Calculated properties

Within GGA-PBEsol, a neutral N vacancy (next to 2 Ta and 2 Zr) in ZrTa2N4 (space group Cmcm) (42-atom cell, from the pure elements) is found to have a defect formation energy of 2.84 eV.
Within HSE, V3CoNi2Si3 (space group P3m1) is found to have a D(E) averaged from about 0.4 eV below to about 0.4 eV above EF of 0.487 states/eV per atom.
A substitutional Pb impurity at the Al site (Pb_Al) (next to 1 Al and 11 Cu) in Cu8Al3 (space group C2/m, No. 12) (dopant: Pb, 11.1%) was studied in HSE, where its D(E) averaged from about 0.4 eV below to about 0.4 eV above EF equals 0.214 states/eV per atom.
Ca2Rh4Sn3Sb (space group P-4m2, No. 115) was studied in MVS, where its D(E) averaged from about 0.4 eV below to about 0.4 eV above EF equals 0.476 states/eV per atom.
Within r2SCAN+D3(BJ), a neutral O interstitial in Sc3InAl3N7 (space group Cm) (42-atom cell, from the pure elements) is found to have a defect formation energy of 0.14 eV.
Within GGA-PBEsol, a substitutional Sb impurity at the S site (Sb_S) in K2MoO2S2 (space group C2/c, No. 15) (substituted fraction x = 1/8) is found to have a substitutional energy of 2.91 eV.
Within r²SCAN, a (001) surface slab of ZrS2 (~13 Å thick, outermost S replaced by Te) is found to have a calculated energy gap of 0.00 eV.
Within HISS, an ordered Hf0.2Zr0.8C(110) slab (space group I4/mmm, No. 139) (film thickness 7.0 Å) (remark: doubtful: it includes the strain energy of another functional's geometry) is found to have an E_surf of 1.83 J/m².
Within vdW-DF2, a neutral Fe-on-Co antisite defect (Fe_Co) in Fe3Co4Pt (space group I4/mmm, No. 139) (32-atom simulation cell) is found to have a D(E) averaged from about 0.4 eV below to about 0.4 eV above EF of 0.935 states/eV per atom, a DOS spin polarization near EF of -46.96 %, a cell spin magnetic moment of 60.57 Bohr magnetons and a maximum site-projected spin moment of 2.739 Bohr magnetons.
A (11-20) surface slab of Sr2BiI (slab thickness of about 10 Å, indexed in the ordered cell, Bi atoms nearest the surface replaced with Sb) was studied in HSE03, where its calculated energy gap equals 1.32 eV.
a Zn2WO4(001) slab (space group C2/c, No. 15) (film thickness 6.5 Å) was studied in SOGGA (remark: doubtful: the cells may differ in a second way, such as a distortion that only some of them made, so their differences needn't come from the stated change), where its ionization energy equals 5.11 eV.
a MnCo(10-10) slab (space group P-3m1, No. 164) (film thickness 6.3 Å) was studied in AM05 (remark: doubtful), where its D(E) averaged from about 0.2 eV below to about 0.2 eV above EF equals 1.423 states/eV per atom, its DOS spin polarization near EF equals -7.84 % and its maximum site-projected spin moment equals 1.854 Bohr magnetons.
A substitutional Nb impurity at the Si site (Nb_Si) in high-pressure clinoenstatite (MgSiO3) (space group C2/c, No. 15) (substituted fraction x = 1/8) was studied in GGA-PBEsol (remark: doubtful: two programs disagree under PBEsol), where its maximum site-projected spin moment equals 0.415 Bohr magnetons.
MoReS4 (space group Cm, No. 8) was studied in HSE03, where its calculated energy gap equals 0.65 eV.
rock-salt HfB (space group Fm-3m) was studied in GGA-PBEsol, where its volume per atom equals 13.7 Å^3/atom.
Within r2SCAN+rVV10, the (110) surface of TiMnIrZn (space group F-43m) (6.3 Å film) (remark: doubtful) is found to have a magnetic moment of 0.74 μ_B/atom.
A neutral F vacancy in K2PdF6 (space group P-3m1) (27-atom cell, from the pure elements) was studied in HSE (remark: doubtful: it includes the strain energy of another functional's geometry), where its defect formation energy equals 2.37 eV.
An isolated sheet of GeTe (space group P3m1, No. 156) (1 monolayer) was studied in HSE, where its calculated min. direct gap equals 2.809 eV.
Within HISS+SOC, an isolated sheet of MgSnAt4 (space group C2/m, No. 12) (2-layer stack) is found to have a calculated energy gap of 1.77 eV.
A neutral Zr vacancy in L12 ZrAl3 (space group Pm-3m) (32-atom cell) was studied in LDA, where its D(E) averaged from about 0.4 eV below to about 0.4 eV above EF equals 0.337 states/eV per atom.
a vacancy-ordered double perovskite K2TiCl6(111) slab (film thickness 22.5 Å) was studied in HISS (remark: doubtful: it includes the strain energy of another functional's geometry), where its E_surf equals 0.05 J/m².
Within HISS, LiNbIrAl (space group F-43m) is found to have a calculated largest eigenvalue gap in the neighborhood of the Fermi level of 0.959 eV and a calculated E_LUMO − E_HOMO of 0.959 eV.
A substitutional Te impurity at the I site (Te_I) (1-fold site) in AgTl2I3 (space group R-3, No. 148) (substituted fraction x = 1/18) was studied in r²SCAN, where its substitutional energy equals 1.92 eV.
La3GaO (space group P4/mmm, No. 123) was studied in OFR2, where its D(E) averaged from about 0.2 eV below to about 0.2 eV above EF equals 0.951 states/eV per atom.
Ti3MnPd4 (space group P4/mmm, No. 123) was studied in HSE, where its calculated energy gap equals 0.00 eV.
Within r²SCAN, a neutral vacant Sb site (Va_Sb) (site 3 of 3) in Ba2Rh3PdSb4 (space group P-4m2, No. 115) (30-atom simulation cell) is found to have a D(E) averaged from about 0.4 eV below to about 0.4 eV above EF of 0.541 states/eV per atom.
Within PET-MAD-S 1.6+D3(BJ) (machine-learned potential), Cs3H2F (space group Immm) is found to have a bulk modulus of 13 GPa.
A (010) surface slab of YAlO3 (slab thickness of about 11 Å, indexed in the ordered cell, O atoms nearest the surface replaced with S) was studied in HSE, where its ionization energy equals 7.04 eV.
Within PET-MAD-S 1.6 (machine-learned potential), Ir6Zn5Ge (space group Cmmm, No. 65) is found to have a bulk modulus of 208 GPa.
Within GGA-PBEsol, the (110) surface of Ba2CaFeO6 (space group Fm-3m) (11.5 Å film) is found to have a calculated energy gap of 0.00 eV.
A substitutional Nb impurity at the Ta site (Nb_Ta) (8-fold site) in TaMo (space group I4/mmm, No. 139) (substituted fraction x = 1/16) was studied in r2SCAN+SOC (remark: doubtful: it includes the strain energy of another functional's geometry), where its substitutional energy equals 0.10 eV.
Within MACE-MPA-0 (machine-learned potential), PdPt2Zn2O8 (space group C2, No. 5) is found to have a Voigt–Reuss–Hill shear modulus of 26.76 GPa, a Young's modulus (Voigt–Reuss–Hill average) of 74.82 GPa, a maximum zone-centre phonon frequency ω_max of the modelled cell of 605.1 1/cm, a Pd3Zn2O8–Pt3Zn2O8 mixing energy (C2/m endmembers as reference) of -1.679 meV per atom, a Hill-averaged Poisson ratio of 0.398 and a polycrystalline P-wave velocity of 4.425 km s⁻¹.